Calculated properties

hydroxyl-covered wurtzite-type ZnO(0001) bearing 5.6 bridge-bonded OH groups per square nanometer, Cl atom (in Cl2HSi; bonded to Si; Cl-Si 2.11 Å) of reacted SiHCl3 (split into Cl2HSi (on O) and Cl (on Zn)), coverage 0.92 × 10¹⁴ cm⁻²
functional: PBEsol ΔSCF on r2SCAN+rVV10 geometries
remark: its lab check passed, but had no case like this; the slab has an unscreened polarization field; the slab's own field lowers the top's lines by roughly 0.2 eV against the substrate's; other products may be lower
BE(Cl 2p3/2) relative to E_vac of the surface prior to adsorption (single-line experimental calibration): 203.29 eV

clean GaAs(110), Cl atom (in Cl3Ti; bonded to Ti; one of 3 alike) of the adsorbed product of the step TiCl4 → TiCl3* + Cl*, coverage 0.74 × 10¹⁴ cm⁻²
functional: r2SCAN ΔSCF on r2SCAN+rVV10 geometries
remark: its lab check passed, but had no case like this; the product may have lower forms; less sure, as electrons probably drifted into a level that the hole pulls down
BE(Cl 2p3/2) relative to E_vac of the surface prior to adsorption (single-line experimental calibration): 204.38 eV

bare W(110), Cl atom (bonded to 3 W of the surface; one of 3 alike) of the adsorbed product of the step TiCl2* → TiCl* + Cl* (earlier: TiCl4 dissociates at its bond to Cl, then the fragment gives Cl to the face), coverage 0.88 per nm²
functional: PBEsol ΔSCF on r2SCAN+rVV10 geometries
remark: its lab check passed, but had no case like this; the product may have lower forms
BE(Cl 2p3/2) relative to the Fermi edge with single-line experimental calibration: 199.65 eV

(111) surface of iridium with 25% of its fcc hollows occupied by oxygen in a 2×2 superstructure, Cl atom (bonded to Ir of the surface) of reacted WOCl4 (split into Cl3OW (on Ir and O) and Cl (on Ir)), coverage 0.98 × 10¹⁴ cm⁻²
functional: RPBE ΔSCF on r2SCAN+rVV10 geometries
remark: its lab check passed, but had no case like this; other products may be lower
BE(Cl 2p3/2) relative to the Fermi edge with single-line experimental calibration: 196.98 eV

O(2×1)/Mo(110) with threefold-hollow adsorption at θ_O = 0.5, Cl atom (bonded to W; Cl-W 2.27 Å; one of 2 alike) of intact adsorbed WCl5, coverage 0.89 × 10¹⁴ cm⁻²
functional: r2SCAN ΔSCF on r2SCAN+rVV10 geometries
remark: its lab check passed, but had no case like this; partly dissociated, with a bond stretched by over 18%; at best metastable, as a reacted form is lower; may include a change of magnetic state
BE(Cl 2p3/2) relative to the Fermi edge with single-line experimental calibration: 197.92 eV

amorphous InGaZnO4 bearing 6.9 OH groups per square nanometer, Cl atom (in AlCl; bonded to Al; accepting an H bond from O) of the adsorbed product of the step O-H* + O-AlCl2* → (O)2AlCl* + HCl (earlier: AlCl3 monomer binds at O-H and loses Cl as HCl), coverage 0.86 × 10¹⁴ cm⁻²
functional: r2SCAN ΔSCF on r2SCAN+rVV10 geometries
remark: its lab check passed, but had no case like this; one small patch, and a learned potential made the glass; the surface is metastable, as it has a lower form; the product may have lower forms
BE(Cl 2p3/2) relative to E_vac of the surface prior to adsorption (single-line experimental calibration): 203.39 eV